Crystal, Theory, Remark, Result
R-3m Sb2Te3 (0001) deposited on Immm CsS (101), r²SCAN+rVV10, -, work of separation per unit area 0.212 J m-2; shortest distance across the interface 3.83 Å; interfacial dipole 1.71 eV
Pm-3m SrTiO3 (100) deposited on P4/nmm LaSF (001), r²SCAN+rVV10, -, work of separation per unit area 1.06 J m-2; shortest distance across the interface 2.53 Å; interfacial dipole -0.0939 eV
F-43m ScPdSb (100) deposited on P4/nmm LaOBr (001), r²SCAN+rVV10, -, work of separation per unit area 0.342 J m-2; shortest distance across the interface 2.77 Å; interfacial dipole 0.479 eV
Pmmn Ag3Sn (001) deposited on R-3m CuAlO2 (01-12), r²SCAN+rVV10, this method failed a lab check: work of separation, work of separation per unit area 0.771 J m-2
P21/m Zn3Mo2O9 (10-2) deposited on P43212 ZnP2 (001), r²SCAN+rVV10, -, work of separation per unit area 0.455 J m-2; shortest distance across the interface 1.99 Å; interfacial dipole 0.352 eV
"Pm-3m KMgF3 (100) deposited on R-3m YOF (01-12), coincidence cell 2", r²SCAN+rVV10, -, work of separation per unit area 0.688 J m-2; shortest distance across the interface 2.05 Å; interfacial dipole 0.0199 eV
"Fm-3m Ac (110) deposited on R-3m B (11-20), coincidence cell 2", r²SCAN+rVV10, this method failed a lab check: work of separation, work of separation per unit area 3.24 J m-2
Fm-3m KCl (100) deposited on P-4m2 CdZnTe2 (001) [zincblende (100)], r²SCAN+rVV10, -, work of separation per unit area 0.326 J m-2; shortest distance across the interface 2.50 Å; interfacial dipole -1.26 eV
I41/amd Sn (110) deposited on P-3m1 MgI2 (0001), r²SCAN+rVV10, this method failed a lab check: work of separation, work of separation per unit area 0.208 J m-2
P-4m2 InGaAs2 (100) [zincblende (110)] deposited on C2/c Ba2ZnO3 (010), r²SCAN+rVV10, -, work of separation per unit area 0.545 J m-2; shortest distance across the interface 2.08 Å; interfacial dipole 2.16 eV
Pm-3m NbIr3(110) on Fm-3m CeO2(110), r²SCAN+rVV10, this method failed a lab check: work of separation, work of separation per unit area 3.00 J m-2
"P63/mmc Ru (0001) deposited on P213 PtAl (111), coincidence cell 2", r²SCAN+rVV10, -, work of separation per unit area 3.89 J m-2; shortest distance across the interface 2.47 Å; Φ(Ru) − Φ(PtAl) 0.484 eV
P-3m1 MgBr2(0001) on P-3m1 Ba5Nb4O15(0001), r²SCAN+rVV10, -, work of separation per unit area 0.251 J m-2; shortest distance across the interface 3.45 Å; interfacial dipole 0.0994 eV
Fm-3m Ca(110) on Pm-3m SrHg(110), r²SCAN+rVV10, -, work of separation per unit area 1.28 J m-2; shortest distance across the interface 3.15 Å; Φ(Ca) − Φ(SrHg) -0.0518 eV
Fm-3m NaF (100) deposited on Fm-3m SrO (100), r²SCAN+rVV10, -, work of separation per unit area 0.329 J m-2; shortest distance across the interface 2.50 Å; interfacial dipole -0.358 eV
Pm-3n Nb3Te (100) deposited on I41/amd TiO2 (112), r²SCAN+rVV10, this method failed a lab check: work of separation, work of separation per unit area 2.48 J m-2